{"formula": "Zn4SSeTe2", "sg": "#38", "xc": "DFT (PBE)", "length of lattice vector a [Å]": 4.173, "cell parameter along the b axis [Å]": 8.349, "length of lattice vector c [Å]": 11.75}
{"formula": "Ge2SiN4", "sg": "#11", "case": "(010) slab, 6.0 Å film", "xc": "PET-MAD-S 1.6 (machine-learned potential)", "surface energy σ [J/m²]": 2.41}
{"formula": "NiCoSi", "sg": "#216", "case": "neutral Ni vacancy, 24-atom cell, from the pure elements", "xc": "DFT (PBE)", "E_f [eV]": -1.09}
{"formula": "NiPtFeMo", "sg": "#99", "case": "(110) slab, 7.6 Å film", "xc": "DFT (PBE)", "calculated bandgap [eV]": 0.00}